Simulation summary

TS geometry for migration of atomic chlorine into the Al₃Sc(111) surface terminated by both Al and Sc, θ = 1.1 Cl atoms nm⁻², between the preferred surface site and the preferred subsurface site 2.15–4.3 Å deep | rev-vdW-DF2 (remark: the saddle leads to a state with a displaced host atom) | height of the chlorine atom over the uppermost atoms of the pristine surface -3.40 angstrom | r(Cl–nearest Al) 2.25 angstrom | r(Cl–nearest Sc) 2.49 angstrom | Cl Bader charge -1.25 e